1. Sn-O bond-breaking step in wet etching of a tin-oxo resist by aqueous HBr (cluster model Sn(CH$_3$)(OH)$_2$-OSn(OH)$_2$CH$_3$), 3 additional explicit water molecules, 1 M preassociated etchant, incoming ligand binds to the metal first: ωB97M-V/C-PCM//B3LYP-D4 (remark: this method missed its lab check; the change with temperature is unreliable; the metal has fewer neighbors than in many solids, so may react far more easily than its film; the metal may hold too few waters; ωB97M-V's barriers on metals are below measured ones; forms with a further bridge, which can be much lower, were left out) log10 of the Eyring rate constant per bond (s⁻¹) at 80 °C and 1 M preassociated etchant 8.6
2. the aqueous cleavage of the Si-N bond of Si(OH)3-NHSi(OH)3 (a cluster model of silicon nitride) by HF with HCl, 3 further explicit waters, etchant at 1 mol/L, its parts already together, associative path: r²SCAN-D4/SMD//B3LYP-D4 (remark: this method missed its lab check; the change with temperature is unreliable; ωB97M-V's Si-N barriers are far below those from measured etch rates) log10 of the Eyring rate constant per bond (s⁻¹) at 80 °C and 1 M preassociated etchant 9.9